At the RPBE//rev-vdW-DF2 level, the reaction of gaseous Mo(C$_{6}$H$_{6}$)$_{2}$ with 4 SiHCl$_{3}$(g) to give solid MoSi$_{2}$, 2 C$_{6}$H$_{6}$(g), 2 SiCl$_{4}$(g) and 4 HCl(g) (remark: this method missed its lab check, putting depositions too far uphill) shows an electronic reaction energy of -0.17 eV. According to optB88-vdW//rev-vdW-DF2, the reaction 5/3 AlH3(N(CH3)3)(g) + WBr5(g) → W(s) + 5/3 AlBr3(g) + 5/3 N(CH3)3(g) + 5/2 H2(g) (remark: this method missed its lab check, putting depositions too far uphill) has an electronic reaction energy of -3.76 eV, a reaction free energy with each gas at 1 bar (200 °C) of -5.77 eV, a reaction free energy with each gas at 1 bar (300 °C) of -6.15 eV and a reaction free energy with each gas at 1 bar (400 °C) of -6.54 eV. According to RPBE//rev-vdW-DF2, the reaction Ni(iPr-dad)2(g) + 19 O2(g) → Ni(s) + 12 CO2(g) + 4 HCN(g) + 14 H2O(g) (iPr-dad: 1,4-diisopropyl-1,4-diazabutadiene) (remark: this method missed its lab check, putting depositions too far uphill) has an electronic reaction energy of -72.18 eV, a reaction free energy with each gas at 1 bar (200 °C) of -79.45 eV, a reaction free energy with each gas at 1 bar (300 °C) of -80.94 eV and a reaction free energy with each gas at 1 bar (400 °C) of -82.44 eV.